Computed values

Formula, Space group, System, Method, Result
BiSnRh3, Pnma, -, r²SCAN, rigidity modulus 52 GPa; Young's modulus (Y) 139 GPa
SrB2O3F2, P2_1, -, r²SCAN, magnetic moment 0.00 Bohr magnetons per atom
Ga10Pd2Ni3, R-3m, "(01-18) face, spin polarization neglected", r²SCAN, electron work function 4.48 eV
CsC7Bi3, Pc, -, r2SCAN+rVV10, formation energy -0.06 eV/atom
In4ZnCdLi4Se4S6, C2, (10-1) face, r2SCAN+rVV10, EA (semi-local DFT) 4.15 eV; ionization potential (semilocal DFT) 6.40 eV
SnCdSe2, Pnma, -, r²SCAN, theoretical smallest valence-to-conduction band separation at the same k-point 1.89 eV
Sn4Ba5O13, I4/mmm, -, r²SCAN, volume per atom 14.8 A^3/atom
KHTe2O6F2, P1, (-113) face, r2SCAN+rVV10, surface energy γ 0.57 J/m²